{"compound": "gaseous SeMe2", "system": "name: dimethylselenium", "method": "binary-encounter-Bethe (BEB) theory on Hartree-Fock orbitals with an ωB97M-V threshold", "remark": "not checked against measurements", "k_ion (Maxwellian electrons, kBT = 2 eV) [m³/s]": 6e-16, "k_ion (Maxwellian electrons, kBT = 3 eV) [m³/s]": 3.6e-15, "k_ion (Maxwellian electrons, kBT = 5 eV) [m³/s]": 1.9e-14, "k_ion (Maxwellian electrons, kBT = 10 eV) [m³/s]": 8.3e-14}
{"compound": "gaseous RuCp(SiH3)(CO)2", "system": "name: dicarbonyl(cyclopentadienyl)(silyl)ruthenium", "method": "binary-encounter-Bethe (BEB) theory on Hartree-Fock orbitals with an ωB97M-V threshold", "remark": "not checked against measurements; Hartree-Fock's electronic state may differ from DFT's", "k_ion (Maxwellian electrons, kBT = 2 eV) [m³/s]": 6.7e-16, "k_ion (Maxwellian electrons, kBT = 3 eV) [m³/s]": 4.8e-15, "k_ion (Maxwellian electrons, kBT = 5 eV) [m³/s]": 3e-14, "k_ion (Maxwellian electrons, kBT = 10 eV) [m³/s]": 1.6e-13}
{"compound": "gaseous WCl5(NH2)", "system": "name: amidopentachlorotungsten", "method": "binary-encounter-Bethe (BEB) theory on Hartree-Fock orbitals with an ωB97M-V threshold", "remark": "not checked against measurements; Hartree-Fock's electronic state may differ from DFT's", "k_ion (Maxwellian electrons, kBT = 2 eV) [m³/s]": 3e-16, "k_ion (Maxwellian electrons, kBT = 3 eV) [m³/s]": 3.1e-15, "k_ion (Maxwellian electrons, kBT = 5 eV) [m³/s]": 2.4e-14, "k_ion (Maxwellian electrons, kBT = 10 eV) [m³/s]": 1.4e-13}
{"compound": "gaseous PMe2(OtBu)", "system": "name: (tert-butoxy)dimethylphosphine", "method": "binary-encounter-Bethe (BEB) theory on Hartree-Fock orbitals with an ωB97M-V threshold", "remark": "not checked against measurements", "k_ion (Maxwellian electrons, kBT = 2 eV) [m³/s]": 5.6e-16, "k_ion (Maxwellian electrons, kBT = 3 eV) [m³/s]": 4e-15, "k_ion (Maxwellian electrons, kBT = 5 eV) [m³/s]": 2.5e-14, "k_ion (Maxwellian electrons, kBT = 10 eV) [m³/s]": 1.4e-13}